In-Ga-Zn oxide (amorphous, 2:1:3 metal atomic ratio), H atom (neighbours Zn at 1.70 Å (which has 3 O), Zn at 1.80 Å (4 O); nearest O at 2.60 and 2.61 Å; H at 1.62 Å) at two interstitial H from a split H2 (charge 0; as one H on metal and a hydroxyl; the metals nearest to either H are Zn at 1.7 Å, Zn at 1.8 Å, Zn at 2.2 Å, In at 2.6 Å and In at 2.8 Å)
functional: LAK on r²SCAN geometries
remark: such values missed their lab check, which had only other elements; a learned potential made the glass
NQCC C_Q for ²H: 0.050 MHz
η (EFG): 0.35